Calculations on an In atom (bonded to 6 O; 3.84 Å from the defect) at interstitial H (charge -1; as H on metal; nearest metals Zn at 1.6 Å, In at 2.1 Å, In at 2.9 Å, In at 3.0 Å and In at 3.1 Å) in amorphous mixed oxide of indium, gallium and zinc in the atomic proportions 4:2:3 with r2SCAN (remark: not checked against measurements; a learned potential made the glass; usually not the lowest form at this charge; without the cell's charged background, about 0.2 eV higher per unit of positive charge; with the core hole its sign may differ) yield an initial-state In 1s binding energy relative to the average for indium in the defect-free film of -0.29 eV and an initial-state indium 1s core-electron binding energy minus that of the same atom without the defect of -0.14 eV. With r2SCAN, we obtain for an In atom (bonded to 6 O; 2.78 Å from the defect) at interstitial H (charge -1; as H on metal; nearest metals Zn at 1.7 Å, Zn at 1.7 Å, Ga at 2.2 Å, In at 2.8 Å and In at 3.0 Å) in amorphous InGaZnO4 (a-InGaZnO4) (remark: not checked against measurements; a learned potential made the glass; usually not the lowest form at this charge; without the cell's charged background, about 0.2 eV higher per unit of positive charge; with the core hole its sign may differ) an initial-state In 1s binding energy relative to the average for indium in the defect-free film of -0.26 eV and an initial-state indium 1s core-electron binding energy minus that of the same atom without the defect of 0.02 eV. With r2SCAN, we obtain for an In atom (with a share of the trapped electrons; neighbours O at 2.16, 2.17, 2.31 and 2.36 Å; nearest metal In at 3.04 Å; 2.89 Å from the defect) at interstitial H (charge -1; as a hydroxyl; nearest metals In at 2.3 Å, Zn at 2.3 Å, In at 2.4 Å, In at 2.5 Å and In at 2.9 Å) in amorphous oxide of In and Zn in the atomic ratio 2:1 (remark: not checked against measurements; a learned potential made the glass; it may ionize in a larger cell; metals trap two of the electrons, and in HSE06 such forms are almost never as stable as charge +1; includes a lasting rearrangement of the glass; without the cell's charged background, about 0.2 eV higher per unit of positive charge; with the core hole its sign may differ) an initial-state In 1s binding energy relative to the average for indium in the defect-free film of 0.18 eV and an initial-state indium 1s core-electron binding energy minus that of the same atom without the defect of 0.23 eV. Calculations on an In atom (bonded to 5 O; to 6 O without the defect; 2.32 Å from the defect) at an O vacancy holding one H (charge +1; as H on metal; the missing O was bonded to 1 In and 3 Zn; nearest metals Zn at 1.6 Å, Zn at 2.3 Å, In at 2.3 Å, Zn at 2.9 Å and Zn at 3.6 Å) in amorphous oxide of In and Zn in the atomic ratio 1:2 with r2SCAN (remark: not checked against measurements; a learned potential made the glass; includes a lasting rearrangement of the glass; without the cell's charged background, about 0.2 eV higher per unit of positive charge; with the core hole its sign may differ) yield an initial-state In 1s binding energy relative to the average for indium in the defect-free film of 0.07 eV and an initial-state indium 1s core-electron binding energy minus that of the same atom without the defect of -0.02 eV. Calculations on an In atom (bonded to 5 O; to 4 O without the defect; 3.39 Å from the defect) at an O vacancy (charge +2; the missing O was bonded to 1 In, 1 Ga and 2 Zn; nearest metals Zn at 2.6 Å, Zn at 2.9 Å, Ga at 3.1 Å, In at 3.1 Å and In at 3.4 Å) in amorphous mixed oxide of indium, gallium and zinc in the atomic proportions 3:1:2 with r2SCAN (remark: not checked against measurements; a learned potential made the glass; includes a lasting rearrangement of the glass; without the cell's charged background, about 0.2 eV higher per unit of positive charge; with the core hole its sign may differ) yield an initial-state In 1s binding energy relative to the average for indium in the defect-free film of 0.11 eV and an initial-state indium 1s core-electron binding energy minus that of the same atom without the defect of 0.03 eV. Calculations on an In atom (bonded to 6 O; 3.17 Å from the defect) at interstitial H (charge +1; as a hydroxyl; nearest metals Zn at 2.3 Å, In at 2.6 Å, Ga at 2.7 Å, In at 2.7 Å and In at 2.9 Å) in amorphous mixed oxide of indium, gallium and zinc in the atomic proportions 4:1:1 with r2SCAN (remark: not checked against measurements; a learned potential made the glass; includes a lasting rearrangement of the glass; without the cell's charged background, about 0.2 eV higher per unit of positive charge; with the core hole its sign may differ) yield an initial-state In 1s binding energy relative to the average for indium in the defect-free film of -0.40 eV and an initial-state indium 1s core-electron binding energy minus that of the same atom without the defect of 0.26 eV. Calculations on an In atom (bonded to 5 O and 1 H; to 6 O without the defect; 2.09 Å from the defect) at an O vacancy holding two H (charge 0; as two H on metals; the missing O was bonded to 4 In; nearest metals In at 1.9 Å, In at 2.4 Å, In at 2.6 Å, In at 3.5 Å and In at 3.6 Å) in amorphous In-Ga-Zn oxide (In:Ga:Zn = 2:1:1) with r2SCAN (remark: not checked against measurements; a learned potential made the glass; includes a lasting rearrangement of the glass; with the core hole its sign may differ) yield an initial-state In 1s binding energy relative to the average for indium in the defect-free film of 0.38 eV and an initial-state indium 1s core-electron binding energy minus that of the same atom without the defect of 0.20 eV. Calculations on an In atom (with a share of the trapped electrons; neighbours O at 2.10, 2.11, 2.21 and 2.32 Å; nearest metal In at 2.96 Å; 1.51 Å from the defect) at an O vacancy (charge 0; the missing O was bonded to 3 In; nearest metals In at 1.5 Å, In at 2.0 Å, In at 2.3 Å, In at 3.4 Å and In at 3.6 Å) in amorphous In2O3 (a-In2O3) with r2SCAN (remark: not checked against measurements; a learned potential made the glass; it may ionize in a larger cell; with the core hole its sign may differ) yield an initial-state In 1s binding energy relative to the average for indium in the defect-free film of 0.28 eV and an initial-state indium 1s core-electron binding energy minus that of the same atom without the defect of 0.61 eV.